CaO (calcium oxide), ε_biax = +3% in the (001) plane by PET-MAD-S 1.6 (machine-learned potential) => energy relative to the unstrained cell 16.73 meV/atom, mean in-plane stress, positive in tension 6.002 GPa
ordered Hf0.75Zr0.25N (Cmmm, No. 65), +1% [001] uniaxial strain by PET-OMat-S (machine-learned potential) => energy relative to the unstrained cell 1.105 meV/atom, uniaxial stress, positive in tension 2.989 GPa
Tl3AsSe2S (Cm, No. 8), ε_biax = +2.25% in the (001) plane by PBEsol => energy relative to the unstrained cell 2.021 meV/atom, mean in-plane stress, positive in tension 0.497 GPa
intermetallic ScMo2Cr (P2/m, No. 10), ε_biax = +2% in the (100) plane, all other strains zero by MACE-MPA-0 (machine-learned potential) => energy relative to the unstrained cell 13.53 meV/atom, mean in-plane stress, positive in tension 6.427 GPa